O_i[0] in VNbO4 (space group Imm2) (24-atom host supercell) was studied in PBEsol, where its N(E) within ~0.4 eV of EF equals 0.331 states/eV per atom, its spin polarisation of the electronic states near the Fermi level equals 75.41 %, its net spin magnetisation per cell equals 5.934 Bohr magnetons and its largest atomic spin magnetic moment equals 0.997 Bohr magnetons.
Si_C[0] in Ge2SiC (space group P-4m2) (32-atom host supercell) was studied in WC, where its N(E) within ~0.4 eV of EF equals 0.062 states/eV per atom.
Sn2Si4C5Ge (space group P3m1) was studied in r²SCAN, where its N(E) within ~0.4 eV of EF equals 0.111 states/eV per atom.
Within WC, TiCrC2 (space group R-3m) is found to have a N(E) within ~0.4 eV of EF of 0.552 states/eV per atom.
Vanadium at the Nb position in NbSnS4 (space group P3m1) (1-in-4 replacement) was studied in rev-vdW-DF2, where its N(E) within ~0.4 eV of EF equals 0.315 states/eV per atom, its spin polarisation of the electronic states near the Fermi level equals 21.76 %, its net spin magnetisation per cell equals 2.499 Bohr magnetons and its largest atomic spin magnetic moment equals 1.607 Bohr magnetons.
V_Al[0] (site 2 of 2) in dhcp aluminum (48-atom host supercell) was studied in r²SCAN, where its N(E) within ~0.4 eV of EF equals 0.357 states/eV per atom.
HfNbCN (space group P-6m2) was studied in r²SCAN, where its N(E) within ~0.4 eV of EF equals 0.156 states/eV per atom.
Within PBE, Mn_Ni in CoPdNi (space group P3m1) (25% Mn doping) is found to have a N(E) within ~0.4 eV of EF of 1.119 states/eV per atom, a spin polarisation of the electronic states near the Fermi level of -49.89 %, a net spin magnetisation per cell of 13.4 Bohr magnetons and a largest atomic spin magnetic moment of 3.212 Bohr magnetons.
Hg_I[0] in Hg2AsI (space group R3m) (28-atom host supercell) was studied in r²SCAN, where its N(E) within ~0.4 eV of EF equals 0.203 states/eV per atom.
Within vdW-DF-cx, O_i[0] in SrPd5 (space group P6/mmm) (36-atom host supercell) is found to have a N(E) within ~0.4 eV of EF of 0.817 states/eV per atom.
Bi_Tl[0] in TlBi2 (space group P6/mmm) (36-atom host supercell) was studied in PBE, where its N(E) within ~0.4 eV of EF equals 0.494 states/eV per atom.
Vac_O[0] in tetragonal rutile vanadium dioxide (24-atom host supercell) was studied in PBEsol, where its N(E) within ~0.4 eV of EF equals 0.570 states/eV per atom, its spin polarisation of the electronic states near the Fermi level equals 48.78 %, its net spin magnetisation per cell equals 8.022 Bohr magnetons and its largest atomic spin magnetic moment equals 0.954 Bohr magnetons.
Within rSCAN, a sheet of Nb2Se3S (remark: doubtful) is found to have a N(E) within ~0.4 eV of EF of 0.634 states/eV per atom.
Ti_i[0] in TiMoS4 (space group P-6m2) (24-atom host supercell) was studied in GFN1-xTB (tight binding) (remark: doubtful: it relaxed to a cell whose proportions differ from the given one's by over 8%), where its N(E) within ~0.4 eV of EF equals 0.751 states/eV per atom.
The (010) surface of orthorhombic NiGe (space group Pnma) (5.2 Å film) was studied in LDA, where its N(E) within ~0.4 eV of EF equals 0.526 states/eV per atom.
Within LDA, Hf2ZrNbO8 (space group C222) is found to have a N(E) within ~0.4 eV of EF of 0.304 states/eV per atom.